Computed values

BeSi3B21As3 in Cm by r2SCAN+rVV10 -> density 3.24 g/cm³, cohesive energy 5.82 eV/atom
ZnZr2N2Se2 in R3m by r²SCAN -> density 5.94 g/cm³, energy above competing phases 104 meV/atom, cohesive energy 5.41 eV/atom
L12 TiNi3 in Pm-3m by r²SCAN -> density 8.16 g/cm³, energy above competing phases 17 meV/atom, cohesive energy 5.11 eV/atom, states at Fermi level 0.18 per eV per atom
Hg2CdTe2S in Cmc21 by r2SCAN+rVV10 -> density 7.10 g/cm³, energy above competing phases 56 meV/atom, cohesive energy 2.13 eV/atom
Ca2NiV2O9 in P-1 by r2SCAN+U -> density 3.59 g/cm³, energy above competing phases 84 meV/atom
Zr2Si in I4/mcm by r2SCAN+rVV10 -> density 6.05 g/cm³, energy above competing phases -48 meV/atom, cohesive energy 6.44 eV/atom, states at Fermi level 0.43 per eV per atom; vs lab value: density 6.04 g/cm³ (Al2Cu type)
Ba4Y2Cu6O13 in Pmmm by r²SCAN -> density 6.28 g/cm³, energy above competing phases 4 meV/atom, cohesive energy 5.16 eV/atom, states at Fermi level 0.26 per eV per atom
Mn4NiSb4 in I4/m by r²SCAN -> density 6.84 g/cm³, energy above competing phases 115 meV/atom, cohesive energy 3.25 eV/atom, states at Fermi level 0.48 per eV per atom